Calculations on S_Al at the Σ3 (111)[1-10] STGB in CsCl-type RuAl (1 solute atom per 0.62 nm²) with RPBE (remark: not checked against measurements; the fracture surfaces are metastable) yield a Δ(2γ_int) per solute atom in the Rice-Wang model, solute in the as-cleaved position (negative = embrittling) of -1.45 eV.
Calculations on interstitial F atom at the (113) twin interface of TiSi2 (C54) (one solute per 0.72 nm² of boundary, lattice parameters ordered a < b < c) with GGA-PBEsol (remark: not checked against measurements; the fracture surfaces are metastable) yield a ΔW_sep per solute atom (Rice-Wang), solute at the most stable site of either fracture surface, negative for embrittlement of -3.27 eV.
With RPBE, we obtain for hcp Ru (20-21)[1-210] symmetric tilt grain boundary containing B (1 solute atom per 0.72 nm²) (remark: only its sign in r2SCAN was checked against measurements) a Δ(2γ_int) per solute atom in the Rice-Wang model, solute in the as-cleaved position (negative = embrittling) of 0.34 eV.
With r²SCAN, we obtain for Pt at the coincidence interface of Cu(111) with bcc Ta(110) (one solute atom per 0.78 nm², matched at 14:10 surface cells, rotated by 10.2°, Ta strained by 3.1% and -2.7%) (remark: this method missed its lab check; an idealized interface, with no sites tried inside the Ta; the conductor would break within itself first) a change in Griffith work of interfacial separation per solute atom (Rice-Wang, negative if embrittling), solute on the tantalum fracture surface of -0.28 eV and an areal change in interface separation energy caused by the solute, solute left on the Ta surface of -0.06 J m⁻².
With RPBE, we obtain for the Ag atom at the Cu/Ta2N coincidence interface with Cu(111) parallel to Ta-terminated trigonal Ta2N(0001) (1 solute per 0.72 nm², 13:9 surface unit cell match, twist angle 13.9°, Ta2N strain -1.2% and -1.2%) (remark: the same calculation in r2SCAN missed its lab check; an idealized interface, with no sites tried inside the Ta2N; the conductor would break within itself first) a Rice-Wang change in work of separation per solute atom, solute on the Ta2N fracture surface (negative if embrittling) of -0.67 eV.
Calculations on sulfur solute at the Σ9 (221)[1-10] coincidence-site-lattice symmetric tilt boundary in bcc molybdenum (1 solute atom per 0.89 nm²) with GGA-PBEsol (remark: only its sign in r2SCAN was checked against measurements) yield a ΔW_sep per solute atom (Rice-Wang), solute at the most stable site of either fracture surface, negative for embrittlement of -1.54 eV.
Calculations on cobalt segregated at the Cu(001)∥TiN(001) coincidence interface (1 solute per 0.83 nm², 13:9 surface unit cell match, twist angle 33.7°, TiN strain 1.5% and 1.5%) with RPBE (remark: the same calculation in r2SCAN missed its lab check; an idealized interface, with no sites tried inside the TiN) yield a change in Griffith work of interfacial separation per solute atom (Rice-Wang, negative if embrittling), solute on the copper fracture surface of 0.73 eV.
With r²SCAN, we obtain for interstitial F at the metastable form of the coincidence interface of Al-terminated θ-CuAl2(001) with Ta-terminated WC-type TaN(0001) (1 solute per 1.08 nm², 3:15 surface unit cell match, twist angle 15°, TaN strain 0.1% and -3.7%) (remark: this method missed its lab check; an idealized interface, with no sites tried inside the TaN; the clean interface may be only metastable; the host has moments that may be an artifact; the conductor would break within itself first; the fracture surfaces are metastable) a Rice-Wang change in work of separation per solute atom, solute on the CuAl2 fracture surface (negative if embrittling) of -0.78 eV and a change in work of separation per unit area, solute on the CuAl2 fracture surface of -0.12 J m⁻².